First-principles data

r²SCAN run on silicon (space group Fd-3m) substitutionally doped with beryllium to 7.7×10²⁰ atoms/cm³ (1.56 atomic percent), periodic charge-neutral doping, pristine r2SCAN lattice constants, SOC not included (remark: the same calculation in HSE06 missed its lab check) finished: optical effective mass of the valence-band holes = 0.407 m0, Drude plasma frequency = 2.29 eV
PBEsol ΔSCF on r2SCAN+rVV10 geometries run on hydroxylated wurtzite ZnO(0001) (5.6 bridging OH/nm²), surface O atom (bonded to H and Zn; accepting an H bond from O; 0.6 Å above the adsorbate-free surface's top heavy atom) beside the adsorbed product of the step O-SnMe3* + H2O → O-SnMe2(OH)* + CH4 (earlier: SnMe4 binds at O-H and loses Me as CH4), adsorbed at a surface density of 0.92 × 10¹⁴ per cm² (remark: its lab check passed, but had no case like this; the slab has an unscreened polarization field; the slab's own field lowers the top's lines by roughly 0.2 eV against the substrate's; the product may have lower forms) finished: O 1s BE (vs. E_vac of the adsorbate-free surface, one-point calibration to experiment) = 534.19 eV, ΔBE(O 1s) vs. the substrate peak = 0.66 eV
r2SCAN+rVV10 run on m-ZrO2(-111) fluorinated to 18.0 F per nm², reaction Zr* + 4 F* + 3 CH3OH(g) → Zr vacancy + ZrF(OCH3)3(g) + 3 HF(g) at a top Zr atom (originally bonded to 6 F; already out on the surface, 6.4 Å from its lattice site), reconstructed surface, 1.33 nm² cell (remark: this method missed its lab check on which materials etch; the surface has many rebuilt forms, and lower ones may exist; the surface is metastable, as it has a lower form) finished: energy of the overall reaction per atom removed = 3.89 eV
r2SCAN+rVV10 run on clean In0.5Ga0.5As(110) surface, etch step ClF3(g) → ClF (near the surface, with no covalent bond to it) + F (on 1 As) + F (on 1 In) (ClF3 breaking its Cl-F bond), simulation box with 1.46 nm² in-plane area (remark: a lower product lies off this path; the alloy is an ordered stand-in) finished: ΔZPE_rxn (separated reactants → product) = -0.02 eV
PBEsol on rescaled r2SCAN geometries run on single C atom inserted into amorphous Ti35Si22N43, one amorphous cell, bottleneck saddle of the minimum-barrier percolation path, Si 1.77 Å, Ti 1.94 Å, Ti 1.98 Å nearby, zero-point energy excluded (remark: not checked against measurements; for H in metallic glasses such barriers are mostly above the measured ones; a learned potential made the glass) finished: permeation activation energy per atom relative to diamond = 3.11 eV
LAK on r2SCAN geometries run on amorphous indium gallium zinc oxide with an atomic ratio of In:Ga:Zn = 1:1:2, O atom (bonded to 2 In and 2 Zn; 3.30 Å from the defect) at interstitial H (charge +1; as a hydroxyl; nearest metals Ga at 2.5 Å, In at 2.7 Å, Zn at 2.7 Å, Zn at 2.7 Å and Zn at 2.9 Å) (remark: such values missed their lab check; a learned potential made the glass) finished: ¹⁷O quadrupole coupling C_Q (eQV_zz/h) = -2.34 MHz
LDA + Kubo-Greenwood on PBEsol geometries run on Ru2Al3 (space group I4/mmm), anti-site disordering, chemical long-range order 0.50 (1 ordered, 0 random), started with aligned moments, no lattice vibrations, averaged over all directions, both spin channels combined as parallel resistors (remark: not checked against measurements; spin mixing could raise it; a cell changed shape, which a film might not allow; relaxed without spin) finished: electrical resistivity in the T → 0 limit = 236 uOhm cm
r²SCAN run on Si (space group Fd-3m), cleavage through a sheet of As on Si sites in the (111) plane, 3.9 As per nm² or 1 per 2 primitive cells of the plane, neutral cell, cut between atomic planes 2.36 Å apart, with As on the relaxed surface after cleaving (remark: may depend on the slab's thickness; on a k-mesh that may miss the band edges) finished: calculated electronic gap of the slab including its surface bands = 0.36 eV
r2SCAN+rVV10 run on Ge(100)-(2×1), with one H on each dimer atom, etch step (*Ge)2(*GeH)Ge(OCH3) + HF(g) → (*Ge)2GeF(OCH3) + *GeH2 (HF breaking the Ge-Ge dimer bond), 1.28 nm² cell (remark: its k-points omit Γ, so the gap may be too wide) finished: HOMO level of the slab before the etch step (E_vac = 0) = -5.00 eV, slab LUMO energy vs. vacuum before the reaction step = -3.62 eV
r²SCAN run on amorphous indium gallium zinc oxide with an atomic ratio of In:Ga:Zn = 1:2:1, Zn atom (bonded to 4 O; 2.29 Å from the defect) at an O vacancy holding two H (charge +2; as one H on metal and a hydroxyl; the missing O was bonded to 2 Ga and 1 Zn; nearest metals Ga at 1.6 Å, Zn at 2.7 Å, Ga at 2.8 Å, Ga at 2.8 Å and Ga at 3.1 Å) (remark: not checked against measurements; a learned potential made the glass; without the cell's charged background, about 0.2 eV higher per unit of positive charge; with the core hole its sign may differ) finished: initial-state chemical shift of the Zn 1s binding energy from its mean in the defect-free film = 0.40 eV, initial-state chemical shift of the Zn 1s XPS binding energy from the same atom's defect-free value = 0.44 eV
optB88-vdW//rev-vdW-DF2 run on adsorbed Ir(PF3)4 on Ir(111) with preadsorbed P at 5.0 atoms/nm², slab area 1.61 × 10⁻¹⁴ cm² per cell (remark: the same calculation in rev-vdW-DF2 missed its lab check on clean surfaces) finished: E_f (vs. Ir(s), HF(g), PH3(g), H2(g)) = -8.95 eV
PBEsol on HSE06 geometries run on 4H-SiC (space group P6_3mc), platinum-on-silicon substitution (PtSi), 4H polytype, charge +1, spin 1/2, on the hexagonal site of Si, about Cs symmetry, nucleus: Si with 4 C at 1.87 to 1.88 Å, 3.14 Å from the atom with the most spin, mean of 2 alike (remark: the isotropic part lacks core polarization) finished: Fermi-contact hyperfine coupling a for silicon-29 = -16.1 MHz, anisotropic ²⁹Si hyperfine constant b (A∥ = a + 2b) = -1.34 MHz
optB88-vdW//rev-vdW-DF2 run on the reaction AlHCl2* → AlCl2* + H* on Al-terminated NiAl(100) (remark: the same calculation in rev-vdW-DF2 missed its lab check) finished: barrier height from the adsorbed reactant to the transition state = 0.40 eV, energy of the activated complex relative to the reactant in the gas phase = -2.24 eV
PBEsol on r2SCAN geometries run on ZrN (space group Fm-3m), palladium-on-nitrogen substitution (PdN) (remark: not checked against measurements) finished: Pd impurity formation energy, referenced to bulk Pd and N2 = 6.07 eV
harmonic transition-state theory on r2SCAN+rVV10//rev-vdW-DF2 run on dissociation of adsorbed RuH(PF3)3 into adsorbed Ru(PF3)3 and H on the Al/Ru-terminated RuAl(110) surface (remark: the same calculation in rev-vdW-DF2 missed its lab check on barriers; the saddle has no imaginary mode on a rigid slab; the slab's lower magnetic state isn't used) finished: log10 k_fwd (s⁻¹) at 200 °C = 13.0, log10 k_fwd (s⁻¹) at 300 °C = 13.0, log10 k_fwd (s⁻¹) at 400 °C = 12.9, log10 of the reverse rate constant in s⁻¹ at 300 °C, per site at unit coverages = 10.1
r²SCAN run on beta-Ga2O3 (space group C2/m), zinc–zinc complex (ZnGa–ZnGa), most stable geometry for each charge state (remark: the supercell may bias an open shell's anisotropy; not checked against measurements) finished: lowest eigenvalue of the elastic dipole tensor in charge state -1, with the Fermi level at the VBM (positive for lattice expansion) = 5.2 eV, intermediate principal value of the force dipole tensor (elastic dipole, positive for dilation of the crystal) in the -1 charge state, E_F at the valence band top = 5.4 eV, maximum eigenvalue of the elastic dipole tensor P_ij for q = -1 and E_F = E_VBM (positive = expansive) = 8.4 eV
PBEsol on HSE06 geometries run on anatase TiO2 (space group I41/amd), Mg on Ti's site next to N on O's site, charge 0, spin 1/2, about Cs symmetry, nucleus: Ti with 5 O at 1.85 to 2.11 Å and 1 N at 1.95 Å, 1.95 Å from the atom with the most spin finished: isotropic part of the ⁴⁷Ti hyperfine tensor = 3.58 MHz, ⁴⁷Ti anisotropic hyperfine coupling b (A∥ = a + 2b) = 0.28 MHz, e²qQ/h of ⁴⁷Ti = 25.8 MHz, spin-up minus spin-down electron count in the atom's Voronoi cell = -0.011 electrons
PBEsol on HSE06 geometries run on HfO2 (space group Pca2_1), vacancy–aluminum complex (VO–AlHf), charge 0, spin 1/2, on the O site with 4 Hf at a mean 2.18 Å, about C1 symmetry, nucleus: Hf with 6 O at 2.03 to 2.22 Å, 3.5 Å from the atom with the most spin (remark: hardly checked against measurements for such a metal; the electron may be partly the host's own; the orbital term is left out, and may be large; the isotropic part lacks core polarization) finished: A_iso(¹⁷⁷Hf) = 113 MHz, ¹⁷⁷Hf anisotropic hyperfine parameter b (A∥ = a + 2b) = 11.6 MHz
HSE06 run on w-AlN, vacancy–gallium complex (VN–GaAl), charge 0, spin 1/2, about C1 symmetry, nucleus: Al with 3 N at 1.87 to 1.90 Å, 3.13 Å from the atom with the most spin (remark: the isotropic part lacks core polarization) finished: smallest-magnitude principal component of A(²⁷Al) = 120 MHz, principal ²⁷Al hyperfine coupling of second-largest magnitude = 121 MHz, largest-magnitude principal value of the ²⁷Al hyperfine tensor = 157 MHz
r2SCAN+rVV10 run on one Zr atom on a free-standing 1H-MoSe2 sheet with an O impurity on one Se site of the upper surface (remark: not checked against measurements; the top is a crossing of two electronic states; the highest hop lies on one face, not in the crossing; a lower state that displaces an atom of the sheet isn't counted) finished: barrier to cross the sheet from its most stable binding site = 1.94 eV
collision-limit rate theory on ωB97M-V//ωB97X-D3(BJ) run on protolytic elimination of HF from Ta(CH3O)2F3 + CH3OH to form Ta(CH3O)3F2 in the gas phase (remark: this method missed its lab check on rates; no saddle was found, and the real rate may be far lower) finished: upper-bound log₁₀[k_∞(100 °C)/(cm³ molec⁻¹ s⁻¹)] = -14.4, upper-bound log₁₀[k_∞(200 °C)/(cm³ molec⁻¹ s⁻¹)] = -13.6, upper-bound log₁₀[k_∞(300 °C)/(cm³ molec⁻¹ s⁻¹)] = -13.0, upper-bound log₁₀[k_∞(400 °C)/(cm³ molec⁻¹ s⁻¹)] = -12.6
PBEsol on r2SCAN geometries run on ScAl (space group Pm-3m), Ca migration by the vacancy mechanism, on Sc's site, paired with a vacancy of Sc (remark: the same calculation in r2SCAN missed its lab check; the whole cell distorts, so it may depend on the cell's size; an upper bound) finished: activation energy for diffusion with a frozen-in vacancy concentration = 1.69 eV
r2SCAN+rVV10 run on adsorbate-free InN(11-20), reaction N2H4(g) → N2H3* + H* (dissociative adsorption; N2H3 goes to the In atom and H to the N atom) at two bonded surface atoms (bare In and bare N), slab model with a 1.40 nm² lateral cell (remark: not checked against measurements) finished: adsorption energy prior to reaction, negative for binding = -2.06 eV, reaction energy relative to the separated reactants = -1.33 eV, reaction energy at the most stable site found, from separated reactants to product = -2.19 eV
r²SCAN run on ZrSi2 (space group Cmcm), helium trapped by the zirconium vacancy, He with 10 Si in its coordination shell, energy to create the vacancy included, uptake from He gas, Zr removed to a pure Zr reservoir (remark: not checked against measurements) finished: heat of solution without zero-point correction = 4.45 eV, ZPE-corrected solution energy = 4.54 eV
HSE06 run on GaN/Si3N4 heterostructure formed on the polar surfaces of GaN, Si atom (bonded to 3 N at 1.63 to 1.66 Å; 0.0 Å from the defect's centre; 4.9 Å into the amorphous Si3N4 from the interface at the N face (000-1) of GaN) at a Si dangling bond (backed by three N) (charge +1; 4.9 Å into the amorphous Si3N4 from the interface at the N face (000-1) of GaN) in a stack (remark: one small model of the interface) finished: IAO atomic charge of silicon in the electronic ground state = 1.49 e
PBEsol run on Ge diffusion along the symmetric tilt grain boundary of hcp Ru with boundary plane (10-11) and tilt axis [1-210] (remark: the same calculation in r2SCAN missed its lab check) finished: energy barrier for migration along [1-210] of the pair formed by Ge on a Ru site and a Ru vacancy = 2.08 eV, energy barrier for migration along [10-1-2] of the pair formed by Ge on a Ru site and a Ru vacancy = 2.77 eV
PBEsol run on calcium and titanium co-doped AlN, hexagonal BN-like polymorph with planarity enforced, 16.7% and 16.7% of cation sites respectively, epitaxial constraint: wurtzite-phase (0001), biaxial strain +2%, single quasirandom configuration, Al32Ca8Ti8N48 (remark: not checked against measurements) finished: lattice parameter a = 3.320 Å, c-axis lattice constant = 4.435 Å
HISS run on interstitial O near the SiO2/Al0.25Ga0.75N interfaces on both polar faces, 0.3 Å into the amorphous SiO2 from interface 2, the N face, (000-1), of Al0.25Ga0.75N against SiO2, bonded to 1 Ga + 1 O + 1 Si at charge +2, bonded to 1 Ga + 1 Si at charge -2 (remark: one site in one model; the defect moves or rebonds away from this site; its depth differs with its charge; the same calculation in HSE06 missed its lab check) finished: effective U for charge state 0 = 3.12 eV
r2SCAN+rVV10 run on bare TiN(100), surface N atom (bonded to 5 Ti, and to Mo of the adsorbate; level with the adsorbate-free surface's top heavy atom) beside intact adsorbed MoOCl4, coverage 0.86 per nm² (remark: partly dissociated, with a bond stretched by over 18%; may be in another magnetic state) finished: distance from N to its nearest bonded Ti neighbour = 2.06 Å, longest N–Ti bond length = 2.18 Å, N–Mo(ads) bond length = 2.21 Å
r²SCAN run on amorphous indium gallium zinc oxide with an atomic ratio of In:Ga:Zn = 5:1:3, In atom (bonded to 5 O; 3.80 Å from the defect) at two interstitial H from a split H2 (charge 0; as one H on metal and a hydroxyl; the metals nearest to either H are Zn at 1.7 Å, Zn at 2.0 Å, In at 2.5 Å, In at 2.6 Å and In at 2.6 Å) (remark: such values missed their lab check, which had only other elements; a learned potential made the glass; the sign means little, as η is near 1) finished: ¹¹⁵In nuclear quadrupole coupling constant (C_Q) = -158 MHz, EFG tensor asymmetry = 0.97
r2SCAN+rVV10 run on SiMe3Cl adsorbed on bare monoclinic ZrO2(001), molecular adsorption, coverage 0.93 nm⁻² (remark: the surface is metastable, as it has a lower form; at best metastable, as a reacted form is lower in r2SCAN+rVV10; a bond of the surface opens) finished: shortest bond from adsorbate Cl to surface Zr = 2.68 Å, largest change in Si–Cl bond distance upon adsorption = 0.097 Å, largest change in Si–C bond distance upon adsorption = -0.018 Å
PBEsol on HSE06 geometries run on C (space group Fd-3m), Be on C's site next to Ge on C's site, charge -1, spin 1/2, about C3v symmetry, nucleus: Be with 3 C at 1.61 Å and 1 Ge at 1.88 Å, part of the defect, 1.88 Å from the atom with the most spin finished: A_iso(⁹Be) = -23.2 MHz, ⁹Be dipolar HFC constant A_dip (A∥ = A_iso + 2A_dip) = -4.15 MHz, e²qQ/h (⁹Be) = 1.79 MHz, spin-up minus spin-down electron count in the atom's Voronoi cell = 0.198 electrons